{"formula": "Tl3Fe4F13", "sg": "I4/mmm", "xc": "DFT-r2SCAN", "remark": "the magnetic order is undecided", "magnetic moment [Bohr magnetons per atom]": 0.00}
{"formula": "Cs2ZnFe(CN)6", "sg": "Fm-3m", "xc": "r2SCAN+rVV10", "volume per atom [Å^3/atom]": 17.1}
{"formula": "Ba2Ca3Y4O11", "sg": "C2/m", "xc": "DFT-PBE", "magnetic moment [Bohr magnetons per atom]": 0.00}
{"formula": "PbPdF4", "sg": "I4/mcm", "case": "start: r²SCAN", "xc": "GW (G₀W₀@r2SCAN)", "computed band gap E_g [eV]": 3.93}
{"formula": "MnNi6Al", "sg": "P4/mmm", "xc": "phonons alone in PBEsol, with the spins held in order, at 300 K", "ρ_ph(300 K) [micro-ohm cm]": 8.29, "phonon-limited electron mean free path at 300 K [nm]": 15.7}
{"formula": "LuYCu2Te4", "sg": "P2/m", "xc": "DFT-HSE06", "computed minimum direct energy gap [eV]": 1.20}
{"formula": "SrCdO2", "sg": "I41/amd", "xc": "DFT-HSE06", "computed band gap E_g [eV]": 2.71}
{"formula": "Na3MgVO5", "sg": "C2/m", "xc": "DFT-r2SCAN", "volume per atom [Å^3/atom]": 10.5}
{"formula": "Rb3Sb7", "sg": "P63mc", "xc": "DFT-r2SCAN", "volume per atom [Å^3/atom]": 60.1}
{"formula": "BaSrHfZrO6", "sg": "F-43m", "xc": "DFT-r2SCAN", "volume per atom [Å^3/atom]": 14.4}
{"formula": "ZnInSbTe", "sg": "Pmn21", "xc": "r2SCAN+rVV10", "E_f [eV atom⁻¹]": -0.34}
{"formula": "Na2MnCl4", "sg": "Fd-3m", "xc": "DFT-PBE", "maximum local moment m_max [μB]": 4.22, "magnetic polarization J [T]": 0.00, "energy of the lowest non-ferromagnetic order relative to the ferromagnetic state [meV per magnetic atom]": -1}